Computed values

| Formula | Space group | Case | Functional | Result |
|---|---|---|---|---|
| N3 Sc4 | R-3m | - | DFT (r2SCAN) | line resistivity at 8 nm linewidth and 300 K (square cross-section, r2SCAN with any spin-orbit coupling correction) 34.7 μΩ·cm; electron transport relaxation time τtr at 300 K (Drude model, r2SCAN, incl. any SOC correction) 25.7 fs; Ziman resistivity ρe-ph at T = 77 K (r²SCAN plus SOC correction, if any) 0.90 μΩ·cm; unscreened plasma frequency ωp from the r²SCAN functional 2.87 eV; temperature coefficient of the phonon-limited resistivity at 300 K (r2SCAN, with any spin-orbit correction) 0.491 % per K; ratio of worst-direction to best-direction resistivity in r2SCAN, after any SOC correction 6.18 |
| ordered Hg0.2Cd0.8Te(2 1 1) surface | I-4 | - | r2SCAN+rVV10 | γ_surf 0.44 J m-2 |
| B1 Mg1 Na1 O3 | C2/c | - | DFT (r2SCAN) | net magnetization 0.00 μB per atom |
| Cd2 H2 O3 | P-3m1 | - | r2SCAN, of the electrons alone, at long wavelengths | optical birefringence 0.217; refractive index n 1.991 |
| ordered Ga0.5Al0.5P | P-4m2 | - | r2SCAN+rVV10 | lattice contribution to the thermal conductivity at 300 K, maximized over direction (Boltzmann equation, r2SCAN functional) 58.17 W/(m K) |
| As1 Mg1 P1 Sn1 | I212121 | temperature: 300, mass of: P, mass: 74.9 | Boltzmann equation in r2SCAN, with P's mass set to 74.9 | wave-like tunneling fraction of the lattice thermal conductivity at 300 K from the Boltzmann transport equation in r2SCAN with the mass of one element altered 0.59 %; four-phonon contribution to the total scattering rate of heat-carrying phonons at 300 K with one element's mass modified (BTE, r2SCAN) 9.2 %; κ-weighted median phonon MFP at 300 K with mass substitution on one element (Boltzmann transport, r2SCAN meta-GGA) 245.6 nm; BTE-calculated LTC along the a axis at 300 K using r2SCAN with one element assigned a different mass 14.26 W/(m K); phonon thermal conductivity along the b axis at T = 300 K from r²SCAN Boltzmann transport calculations with the mass of one atomic species modified 15.07 W/(m K); r²SCAN Boltzmann transport lattice thermal conductivity κ_lat along c at 300 K with an artificial mass for one element 15.89 W/(m K) |
| As4 Ga2 Mg1 Si1 | I-42m | - | hybrid DFT (HSE06) | enthalpy of formation -0.41 eV atom⁻¹ |
| Al2 As4 Mg1 Sn1 | I-42m | - | HSEsol | calculated direct band gap 1.97 eV; calculated band gap with SOC 1.78 eV; ρ 4.19 g/cm^3; energy above the convex hull of competing phases 12 meV/atom |